* 4H-SiC, F_i–V_Si pair, 4H polytype, charge -2, spin 1/2, on the quasi-cubic site of Si, about Cs symmetry, nucleus: C with 4 Si at 1.87 to 1.90 Å, 2.94 Å from the atom with the most spin, mean of 2 alike: HSE06 A_iso(¹³C) 5.79 MHz, anisotropic ¹³C HFC A_aniso (A∥ = A_iso + 2A_aniso) 1.52 MHz, site spin magnetisation (Voronoi-cell integration) 0.010 electrons, l = 0 projected spin population in the atom's PAW sphere 0.001 electrons, PAW-sphere p spin population of the atom 0.006 electrons